{"formula": "orthorhombic CrMgLuS4", "sg": "Imma, #74", "xc": "r2SCAN+rVV10", "cell volume per atom [Å3/atom]": 20.9}
{"formula": "Co3Mo2Si Laves phase", "xc": "r²SCAN", "cell volume per atom [Å3/atom]": 11.9}
{"formula": "tetragonal In3Sr7O2", "sg": "I4/mmm, #139", "xc": "r²SCAN", "cell volume per atom [Å3/atom]": 31.2}
{"formula": "monoclinic Sb2F7", "sg": "P21/m, #11", "xc": "r2SCAN+rVV10", "cell volume per atom [Å3/atom]": 14.8}
{"formula": "tetragonal ordered AgIn0.4375Ga0.0625Al0.5Se2", "sg": "I-4, #82", "xc": "HSEsol", "cell volume per atom [Å3/atom]": 25.4}
{"formula": "trigonal Sn2CdTe3", "sg": "P-3m1, #164", "xc": "r2SCAN+rVV10", "cell volume per atom [Å3/atom]": 30.3}
{"formula": "YGe3", "sg": "Pm-3m", "xc": "r²SCAN", "cell volume per atom [Å3/atom]": 19.9}
{"formula": "tetragonal TiCa2O4", "sg": "I4/mmm, #139", "xc": "r2SCAN+rVV10", "cell volume per atom [Å3/atom]": 12.3}
{"formula": "Lu4Ni2PbGe4", "sg": "C2/m", "xc": "r²SCAN", "cell volume per atom [Å3/atom]": 19.1}
{"formula": "monoclinic Ag16Cd7Ge8TaTe8Se24", "sg": "Cm, #8", "xc": "r2SCAN+rVV10", "cell volume per atom [Å3/atom]": 27.3}
{"formula": "rhombohedral Tb2CBr2", "sg": "R-3m, #166", "xc": "r2SCAN+D4", "cell volume per atom [Å3/atom]": 24.2}
{"formula": "rhombohedral InMg3Y4", "sg": "R-3m, #166", "xc": "r²SCAN", "cell volume per atom [Å3/atom]": 27.2}
{"formula": "CaPd4Ge2", "sg": "P42/mnm", "xc": "r²SCAN", "cell volume per atom [Å3/atom]": 17.2}
{"formula": "orthorhombic LuSmO3", "sg": "Pnma, #62", "xc": "r²SCAN", "cell volume per atom [Å3/atom]": 14.0}
{"formula": "rhombohedral AlIr3Y2", "sg": "R-3m, #166", "xc": "r²SCAN", "cell volume per atom [Å3/atom]": 17.8}
{"formula": "cubic Co3Nb3C", "sg": "Fd-3m, #227", "xc": "PBEsol", "cell volume per atom [Å3/atom]": 12.5}